## CuCr2O4 (space group I41/amd)
r²SCAN+U results
phonon mean free path at 50% cumulative lattice thermal conductivity at room temperature (BTE, r2SCAN+U): 18.1 nm
relative weight of four-phonon processes in the scattering of heat-conducting phonons at room temperature (r2SCAN+U Boltzmann transport): 16.0 %

## BaCu2O3 (space group Cmmm)
r²SCAN+U results
phonon mean free path at 50% cumulative lattice thermal conductivity at room temperature (BTE, r2SCAN+U): 20.5 nm
relative weight of four-phonon processes in the scattering of heat-conducting phonons at room temperature (r2SCAN+U Boltzmann transport): 7.3 %